CaAu2GeS4 (I222) / sX-LDA / calculated energy gap: 1.78 eV